Computed values

At the DFT (r2SCAN) level, La4Pd2In5 (P2/m) shows a g(EF) of 0.65 per eV per atom. According to DFT (r2SCAN), YScNiCu (F-43m) has a g(EF) of 0.72 per eV per atom. According to DFT (r2SCAN), Ni7InAs2 (I4/mmm) has a g(EF) of 0.53 per eV per atom. According to r2SCAN+rVV10, Ba6SbI3Br2 (C2/m) has a g(EF) of 0.53 per eV per atom. At the DFT (r2SCAN) level, Ni2AuSn (Pmmn) shows a g(EF) of 0.51 per eV per atom. According to DFT (r2SCAN), PtSc4Se2S (P2/m) has a g(EF) of 0.56 per eV per atom. According to DFT (r2SCAN), Mg5ZnGa2 (P63/mmc) has a g(EF) of 0.27 per eV per atom. According to r2SCAN+rVV10, vacancy-ordered double perovskite Cs2PdI6 has a g(EF) of 0.096 per eV per atom. According to DFT (r2SCAN), V2Ga3 (P4/m) has a g(EF) of 0.45 per eV per atom. According to DFT (r2SCAN), Zr2TiPd4As4 (Pm) has a g(EF) of 0.12 per eV per atom. According to DFT (r2SCAN), Zn2GaAl (P4/mmm) has a g(EF) of 0.29 per eV per atom. At the DFT (r2SCAN) level, Sc3CNS (P-3m1) shows a g(EF) of 0.27 per eV per atom. At the DFT (r2SCAN) level, Sr2Ir3O9 (I23) shows a g(EF) of 0.13 per eV per atom. At the DFT (r2SCAN) level, CrB-type YCo shows a g(EF) of 0.26 per eV per atom. According to DFT (r2SCAN), Sc2Ru5B2Sb (P4/mbm) has a g(EF) of 0.53 per eV per atom. At the DFT (r2SCAN) level, Ca5Ir3O12 (P-62m) shows a g(EF) of 0.15 per eV per atom. According to DFT (r2SCAN), Y2MgRu (Pnma) has a g(EF) of 0.56 per eV per atom. According to DFT (r2SCAN), Ti4Ga3 (P6/mmm) has a g(EF) of 0.38 per eV per atom. According to DFT (r2SCAN), Ti6RhZn5 (Immm) has a g(EF) of 0.55 per eV per atom. At the DFT (r2SCAN) level, InTaS2 (P-6m2) shows a g(EF) of 0.34 per eV per atom. According to DFT (r2SCAN), Ca3Au3Ga8 (C2/m) has a g(EF) of 0.27 per eV per atom. At the r2SCAN+U+rVV10 level, Rb3Cr2Cl7 (I4/mmm) shows a g(EF) of 0.15 per eV per atom. At the DFT (r2SCAN) level, Ca3Pd5In6 (Pmmn) shows a g(EF) of 0.49 per eV per atom. At the DFT (r2SCAN) level, Nb4SnC2P (P-6m2) shows a g(EF) of 0.43 per eV per atom.